Simulation summary

Crystal  Symmetry  System  Functional  Result
Zr3Nb4Zn  P4/mmm  -  GGA-PBEsol  logarithmically averaged phonon energy ħω_log 14.7 meV; London magnetic penetration depth of the defect-free crystal 57 nm; superconducting coherence length in the clean limit 30 nm; Fermi-surface variation of the superconducting energy gap Δ 39 %; electron–phonon coupling constant times mean square phonon energy 266 meV²
SrIn3  P6_3/mmc  -  r2SCAN meta-GGA  ρ 6.20 g/cm³; E_compound − E_competing phases 57 meV/atom; cohesive energy 2.68 eV per atom; N(EF) 0.57 per eV per atom
SrH2  Fm-3m  (111) surface  r2SCAN meta-GGA  valence band maximum below the vacuum level 4.2 eV
Hg2(CN)Cl  P4mm  -  HSE06 hybrid DFT  calculated minimum direct band gap 1.94 eV